| Crystal | System | Theory | Remark | Result |
|---|---|---|---|---|
| c-CH₂CH₂CHCHCH/Mo(110) | - | optB88-vdW//rev-vdW-DF2 | the same calculation in rev-vdW-DF2 missed its lab check | energy of formation from CH₄(g) and H₂(g) 3.51 eV |
| H adsorbed on the Al/Ni-terminated (110) surface of NiAl with 4.3 preadsorbed I atoms per nm² | A = 0.94 nm² | RPBE//rev-vdW-DF2 | the same calculation in rev-vdW-DF2 missed its lab check on clean surfaces | formation energy with H₂(g) as the reference state 0.00 eV; shift in adsorption energy vs. the clean surface (positive if weaker) 0.18 eV |
| N on O's site in amorphous InGaZnO4 (cooled at 3 K/ps) | at an O site originally bonded to Ga at 1.85 Å, Zn at 1.96 Å, In at 2.16 Å, In at 2.38 Å, Fermi level at the conduction band minimum, against ½N2 and ½O2 | HISS | a learned potential made the glass; not checked against measurements, and a related check on crystals missed; one site in one model | defect formation energy, q = +1 6.50 eV; defect formation energy, q = -1 3.10 eV |
| Ru(Me-amd)(CO) adsorbed on Ru(10-15) | Me-amd: N,N'-dimethylacetamidinate | RPBE//rev-vdW-DF2 | the same calculation in rev-vdW-DF2 missed its lab check | E_f [Ru(s)/CH₄(g)/NH₃(g)/H₂O(g)/H₂(g) references] 5.76 eV |
| CH₃CHCHC on Co/Si-terminated CoSi(100) | - | RPBE//rev-vdW-DF2 | the same calculation in rev-vdW-DF2 missed its lab check | energy of formation from CH₄(g) and H₂(g) 5.06 eV |
| CHC* on TiSi₂(131) (C54 phase, Si/Ti termination, cell with a < b < c) | - | RPBE//rev-vdW-DF2 | the same calculation in rev-vdW-DF2 missed its lab check | energy of formation from CH₄(g) and H₂(g) 3.16 eV |
| CH3CCHCCH3 adsorbed on Al/Ir-terminated IrAl(110) | - | rev-vdW-DF2 | this method missed its lab check | energy of formation from CH₄(g) and H₂(g) 3.83 eV |
| O vacancy holding two H in amorphous In-Zn oxide (In:Zn = 5:1) | site average, E_F at the conduction-band edge, referenced to ½O₂ and ½H₂ | HSE06 (relaxed in HSE06) | a learned potential made the glass; not checked against measurements | defect formation energy, q = +2 1.25 eV; defect formation energy, q = 0 3.59 eV |